ZrSnS<sub>2</sub>TeSe [Pm], superlattice with a 2 + 2 repeat
functional: rVV10
formation energy per atom: -0.83 eV/atom

Sc3Zr [P21/m]
functional: DFT-PBEsol
formation energy per atom: -0.01 eV/atom

Pt2AgGa [P4/mmm]
functional: MACE-MPA-0 (machine-learned potential)
formation energy per atom: -0.39 eV/atom

B8 AlAs
functional: DFT-r2SCAN
formation energy per atom: -0.32 eV/atom
lab value: AlAs (F-43m): formation enthalpy = -27.8 kcal/mol (298 K)

Zn<sub>2</sub>C [Fm-3m]
functional: DFT-r2SCAN
formation energy per atom: 0.60 eV/atom

CaNi<sub>2</sub>GeSi [P4/nmm]
functional: optB86b-vdW
remark: doubtful: it includes the strain energy of another functional's geometry
formation energy per atom: -0.60 eV/atom

CoFeAl4 [P4/mmm]
functional: DFT-PBEsol
formation energy per atom: -0.41 eV/atom

V2Ru3Ir3 [R-3m], 2 + 2 superlattice
functional: r2SCAN+SOC
remark: doubtful: it includes the strain energy of another functional's geometry
formation energy per atom: -0.34 eV/atom

Fe<sub>2</sub>Pd<sub>3</sub>Au [Cmmm]
functional: DFT-r2SCAN
remark: doubtful: it includes the strain energy of another functional's geometry
formation energy per atom: -0.11 eV/atom

CuPtCo<sub>2</sub>O<sub>4</sub> [P2/m], superlattice with a 1 + 1 repeat
functional: DFT-r2SCAN
formation energy per atom: -1.09 eV/atom

ordered YCo<sub>2</sub>Si<sub>0.5</sub>Ge<sub>0.5</sub> [Amm2], superlattice with a 1 + 1 repeat
functional: DFT-PBEsol
formation energy per atom: -0.58 eV/atom

Ca<sub>2</sub>Ag<sub>3</sub>Ga [R-3m]
functional: DFT-PBEsol
formation energy per atom: -0.34 eV/atom